single H adatom on the Pd(111) surface | PBEsol (remark: not checked against measurements) | adsorption energy referenced to the isolated gas-phase atom (negative if bound): -3.157 eV
hydroxylated bixbyite Y2O3(111), with 3.1 bridging OH per nm², etch step *Y + *OH + HCl(g) + H2O(g) → *Y-Cl + H2O(g) + H2O(g) (HCl turning OH into H2O, with H2O as the proton's relay), 1.94 nm² surface cell | HSE06-D3(BJ)//r²SCAN+rVV10 (remark: not checked against measurements; a barrierless path may exist; a lower path may exist; the barrier may be largely the molecule's release from another site) | intrinsic activation energy (relative to the adsorbed reactant): 0.11 eV | energy of the TS referenced to the separated reactants: -0.97 eV | reverse barrier height referenced to the adsorbed products: 1.89 eV | Ea,overall (largest rise from any state to a later one, incl. desorption): 1.62 eV
zinc-blende ZnS(110), with one H2S for each top Zn, a third of them split into SH and H, recoil ejection of H2S from the surface, COM kick to H2S along the outward normal, E_recoil = 0.8605 eV, 1 S-Zn bond to slab, group's S at depth 0.76 Å from topmost atom, A_cell = 1.22 nm², T = 0 K, one run | r²SCAN molecular dynamics | H2S displacement along the outward normal at t = 24.99 fs: 0.530 Å | H2S displacement along the outward normal at t = 53.59 fs: 1.02 Å | H2S displacement along the outward normal at t = 90.99 fs: 1.52 Å | H2S displacement along the outward normal at t = 137.19 fs: 2 Å | H2S displacement along the outward normal at t = 194.39 fs: 2.5 Å
amorphous In-Ga oxide (In:Ga = 1:1), In atom (with a share of the trapped electrons; neighbours O at 2.07, 2.17, 2.48 and 2.62 Å; nearest metal In at 2.73 Å; 2.67 Å from the defect) at interstitial H (charge -1; as a hydroxyl; nearest metals Ga at 2.4 Å, Ga at 2.6 Å, Ga at 2.6 Å, In at 2.7 Å and In at 3.4 Å) | r2SCAN (remark: a learned potential made the glass; metals trap two of the electrons, and in HSE06 such forms are almost never as stable as charge +1) | gain ΔNs in sphere-integrated s-state occupation, referenced to the same atom in the defect-free system: 0.18
3C-silicon carbide (F-43m), scandium atom occupying a silicon lattice site (ScSi), 3C polytype, charge 0, spin 1/2, about C3v symmetry, nucleus: Sc with 4 C at 2.10 to 2.17 Å, part of the defect, 2.17 Å from the atom with the most spin | HSE06 (remark: transition-metal guests' couplings missed their lab check) | isotropic ⁴⁵Sc hyperfine coupling constant A_iso: 47.2 MHz | ⁴⁵Sc dipolar hyperfine coupling constant T (A∥ = a_iso + 2T): 32.3 MHz
V_O in amorphous In-Ga-Zn-O (In:Ga:Zn = 5:1:6 at. ratio), independent structural model 2 with 162 atoms | HISS (remark: a learned potential made the glass; not checked against measurements; corrected for the glass's own relaxation) | macroscopic migration barrier, highest saddle on the easiest long-range path minus deepest-site energy, q = +2: 1.46 eV
inward diffusion of H on N-terminated ε-TaN (10-11), H coverage 9.5 nm⁻² (8 per cell), least strongly bound atom, lowest-energy subsurface site at depth ≤ 2.15 Å → lowest-energy site at depth 2.15–4.3 Å, others stay on the surface | rev-vdW-DF2 (remark: not checked against measurements; not the effective barrier, as the route passes a lower minimum that would trap the atom) | ETS − EIS without zero-point energy: 2.16 eV
HF-mediated Si–O bond scission in the SiO2 model cluster SiF3-OSiH3 in water, 1 additional explicit water molecule(s), etchant 1 mol/L, associative pathway | PBE0-D3(BJ)/SMD//B3LYP-D4 (remark: this method missed its lab check; no saddle was found, so a constrained structure stands in for it) | ΔG‡ for Si-O bond cleavage via TS3 measured from the separated reactants at 25 °C: 38.6 kJ/mol
As in place of Si at the Pnma-NiSi(010)/TaN(0001) coincidence interface, the latter Ta-terminated and WC-type, substitutional at the most loosely packed Si site, 1.42 nm² per solute, 5:19 supercell matching, rotation 7.4°, in-plane strain in TaN of 3.5% and -3% | r2SCAN (remark: not checked against measurements; an idealized interface, with no sites tried inside the TaN) | ΔE_seg from a substitutional site in bulk NiSi (negative = attractive): -0.17 eV
reaction Co(EtCp)* → Co(cyclo[C(CHCH3)CHCHCHCH])* + H* on Co/Si-terminated CoSi2(110) | optB88-vdW//rev-vdW-DF2 (remark: the same calculation in rev-vdW-DF2 missed its lab check) | forward barrier Ea,fwd, referenced to the adsorbed reactant: 0.90 eV
Si adatom on Ni/Si-terminated δ-Ni2Si(001), non-reconstructed surface, lowest-γ termination | RPBE (remark: not checked against measurements; its lowest form is Ni vacancy plus Si adatom plus Ni adatom; this ideal face wouldn't be stable in equilibrium) | effective energy of formation at 300 °C with respect to the bulk stoichiometric crystal: 0.73 eV
β-Si3N4(0001) surface terminated with 6.0 NH2 and 6.0 NH per nm², band of the bend of NH bonded to Mo and N (mixed with the motion of the slab's own bonds; the lower in wavenumber of 2 such; 2 modes per cell) at the reacting site after the step N-MoF5* + N2H4 → N-MoF4(NHNH2)* + HF (earlier: MoF6 binds at N-H and loses F as HF; one surface proton had also moved), cell area 1.5 nm² | r²SCAN+rVV10 (remark: not checked against measurements; the product may have lower forms; less sure, as it couples to atoms that were held) | per-cell infrared absorption intensity for light polarized normal to the surface: 28 km/mol
β-Ga2O3 (C2/m), Re on Ga's site, on the Ga site with 6 O neighbours at a mean 2.00 Å, net spin 1 μB at charge +3 and 2 μB at charge +2 | r2SCAN (remark: such barriers missed their lab check, and real ones can be far lower) | electron capture barrier from Marcus theory (initial charge state +3): 0.78 eV
extra Y atom in OSG (SiCOH) with a CH3:Si ratio of 1:3, defect charge +1, ensemble average over cells | PBEsol on r²SCAN geometries (remark: not checked against measurements; the glass is a bond-switching model; a lower path may be missing; a saddle is unconfirmed) | Em (10 Å, from lowest-energy site): 3.27 eV
amorphous form of In2O3, In atom (bonded to 5 O; to 6 O without the defect; 3.89 Å from the defect) at interstitial H (charge -1; as a hydroxyl; nearest metals In at 2.5 Å, In at 2.6 Å, In at 2.6 Å, In at 2.7 Å and In at 3.0 Å) | r2SCAN (remark: such values missed their lab check, which had only other elements; a learned potential made the glass; it may ionize in a larger cell; metals trap two of the electrons, and in HSE06 such forms are almost never as stable as charge +1; includes a lasting rearrangement of the glass) | nuclear quadrupole interaction constant C_Q(¹¹⁵In): 195 MHz | quadrupole asymmetry parameter η: 0.45
gas-phase dissociative electron attachment e⁻ + Sc(iPr)Cl2 → Sc(iPr)Cl⁻ (rearranged) + Cl | r²SCAN-D4//ωB97X-D3(BJ) (remark: not checked against measurements) | thermochemical reaction threshold ΔE(0 K): 4.53 eV
alpha-alumina, complex of a carbon atom occupying an oxygen lattice site and an yttrium atom occupying an aluminum lattice site (CO–YAl), charge 0, spin 1, about C1 symmetry, nucleus: Al with 5 O at 1.85 to 2.03 Å and 1 C at 1.93 Å, 1.93 Å from the atom with the most spin | DD-PBE0 on HSE06 geometries (remark: the isotropic part lacks core polarization) | isotropic hyperfine parameter a for ²⁷Al: -26.1 MHz | axial part b of the aluminum-27 hyperfine interaction (A∥ = A_iso + 2b): 1.51 MHz
alpha-cristobalite SiO2 (101) surface carrying 4.9 × 10¹⁴ single silanols/cm², band of the torsion of OH bonded to Si (mixed with the bend of OH bonded to Zr; one mode per cell) at the reacting site before the step Zr-O-H* + Hf(NMe2)4 → Zr-O-Hf(NMe2)3* + HNMe2 (earlier: ZrCl4 binds at O-H and loses Cl as HCl, then H2O replaces the grafted group's Cl with OH, releasing HCl (three times)), cell area 1.6 nm² | r²SCAN+rVV10 | proportion of the band due to the named motion: 42 %
decomposition of SiBr2I2* into SiBr2I* and I* over the Mo/Si-terminated (110) facet of MoSi2 in its tetragonal phase | r²SCAN+rVV10//rev-vdW-DF2 (remark: the same calculation in rev-vdW-DF2 missed its lab check; the barrier may be too low, as DFT didn't follow the whole path) | forward barrier Ea,fwd, referenced to the adsorbed reactant: 0.29 eV | energy of the activated complex relative to the reactant in the gas phase: -2.55 eV
amorphous In-Zn mixed oxide with a molar In-to-Zn ratio of 1:2, Zn atom (bonded to 4 O; 3.78 Å from the defect) at an O vacancy (charge 0; the missing O was bonded to 2 In and 2 Zn; nearest metals In at 1.7 Å, Zn at 2.1 Å, Zn at 2.4 Å, In at 2.6 Å and Zn at 3.2 Å) | HSE06 on r²SCAN geometries (remark: such values missed their lab check; a learned potential made the glass; it may ionize in a larger cell; the sign means little, as η is near 1) | ⁶⁷Zn quadrupole coupling C_Q (eQV_zz/h): 12.1 MHz
prereaction complex for gas-phase formation of Hf(NH2)2I2 and HI from Hf(NH2)I3 and NH3 by protonolysis, spin-zero state | PBE0-D3(BJ)//ωB97X-D3(BJ) (remark: not checked against measurements) | H(298 K) − ΣH(free reactants, 298 K): -88.6 kJ/mol
monoclinic zirconia (P21/c), complex of a lanthanum atom occupying a zirconium lattice site and an oxygen vacancy (LaZr–VO), charge 0, spin 1/2, on the O site with 3 Zr at a mean 2.09 Å, about C1 symmetry, nucleus: O with 3 Zr at 2.09 to 2.16 Å and 1 La at 3.13 Å, 4.63 Å from the atom with the most spin | DD-PBE0 on HSE06 geometries | ¹⁷O hyperfine coupling (Axx + Ayy + Azz)/3: -5.63 MHz | ¹⁷O anisotropic HFCC A_aniso (A∥ = A_iso + 2A_aniso): -2.09 MHz | oxygen-17 quadrupole coupling constant (QCC): -1.17 MHz | ∫(ρ↑ − ρ↓) dV over the atom's Voronoi cell: 0.035 electrons
the aqueous cleavage of the Si-H bond of Si(SiH3)(OH)2-H (a cluster model of silicon) by water (helped by NH3), 3 further explicit waters, etchant at 1 mol/L, an alternative to the lowest path found, associative path | PBE0-D3(BJ)/SMD//B3LYP-D4 (remark: this method missed its lab check) | free energy of activation ΔG_act (25 °C, max. rise from reactants or any prior minimum): 61.1 kJ/mol
luzonite Ga3AlAs4 (P-43m), niobium atom occupying an aluminum lattice site (NbAl), ordered phase of the alloy | r²SCAN with HSE06 band edges (remark: less sure for a partly filled d or f shell; a charge may not be stable) | (+2/+1) charge transition level above the VBM: 0.07 eV | (+2/+1) charge transition level below the CBM: 1.60 eV